Task: estimate the DFT-PBEsol result for PbZn2CdSSe3 (Pmm2) (remark: doubtful).
Answer: effective mass of electrons 0.61 mₑ

Task: estimate the PBEsol+D3(BJ) result for a sheet of As2Se3 (P-3m1) (1 layer).
Answer: effective mass of electrons 0.10 mₑ

Q: What does DFT-PBEsol give for AsCd$_{4}$ISe$_{2}$ (#82)?
A: The effective mass of electrons is 0.05 mₑ.

Q: What does r²SCAN+D3(BJ) give for Hf4S7Se (Cm) (remark: doubtful)?
A: The effective mass of electrons is 0.60 mₑ.

Task: estimate the HISS result for Rb4IrO4 (I4/m) (remark: not the ground state; doubtful).
Answer: effective mass of electrons 3.25 mₑ

Task: estimate the rev-vdW-DF2 result for a freestanding sheet of HfMo$_{2}$O$_{8}$ (#164) (1L nanosheet).
Answer: effective mass of electrons 0.72 mₑ

Q: What does rev-vdW-DF2 give for TiGeTe6 (C2/m)?
A: The effective mass of electrons is 0.13 mₑ.

Q: What does DFT-PBEsol give for CdHgS$_{5}$Zn$_{3}$ (#6)?
A: The effective mass of electrons is 0.12 mₑ.

Q: What does DFT-r2SCAN give for Mg$_{3}$Se$_{3}$TeZn (#25)?
A: The effective mass of electrons is 0.20 mₑ.

Q: What does DFT-HSE06 give for CdHg$_{2}$Se$_{2}$Te (#36)?
A: The effective mass of electrons is 0.04 mₑ.

Task: estimate the HSEsol+SOC result for LuO$_{6}$ScY$_{2}$ (#187).
Answer: effective mass of electrons 0.90 mₑ

Task: estimate the DFT-r2SCAN result for Ag$_{2}$CrO$_{16}$Sc$_{2}$W$_{3}$ (#115) (remark: doubtful).
Answer: effective mass of electrons 5.71 mₑ

Task: estimate the HSE06+D3 result for Hf$_{3}$S$_{5}$Se (#8) (remark: doubtful).
Answer: effective mass of electrons 0.57 mₑ

Q: What does PBEsol+D3 give for Cu$_{3}$Na$_{3}$P$_{2}$S$_{6}$Se$_{2}$ (#1)?
A: The effective mass of electrons is 0.29 mₑ.

Q: What does HSE06+D3 give for a freestanding sheet of Se$_{2}$Si (#115) (3 layers thick)?
A: The effective mass of electrons is 0.24 mₑ.

Task: estimate the DFT (LDA) result for NaZn2GaO4 (I-42m).
Answer: effective mass of electrons 0.24 mₑ

Q: What does vdW-DF2 give for Ge$_{2}$I$_{6}$Mg (#12)?
A: The effective mass of electrons is 0.51 mₑ.

Q: What does DFT (LDA) give for K$_{2}$PtSeTe (#12) (remark: doubtful)?
A: The effective mass of electrons is 0.41 mₑ.

Q: What does GLLB-SC give for Sr₄SbAsBr₂ (#119)?
A: The effective mass of electrons is 0.44 mₑ.

Task: estimate the r²SCAN+D3(BJ) result for a freestanding sheet of MoS$_{6}$Te$_{4}$W$_{4}$ (#8) (1L nanosheet).
Answer: effective mass of electrons 0.66 mₑ

Q: What does DFT (LDA) give for HgTe$_{3}$Zn$_{2}$ (#44)?
A: The effective mass of electrons is 0.05 mₑ.

Task: estimate the r²SCAN+D3(BJ)-ATM result for Ca2ZrO4 (Pbam).
Answer: effective mass of electrons 0.96 mₑ

Q: What does rev-vdW-DF2 give for KSbSr (#194)?
A: The effective mass of electrons is 0.14 mₑ.

Task: estimate the DFT-PBEsol result for CoPS (#14) (remark: doubtful: the gap is so narrow that the bands may be inverted).
Answer: effective mass of electrons 1.39 mₑ